With r2SCAN+rVV10, we obtain for NaCl-type yttrium monosulfide (face: (1 1 1)) a γ_(111) for the most stable termination of 1.18 J/m² and a work function of the most stable (111) termination of 5.16 eV.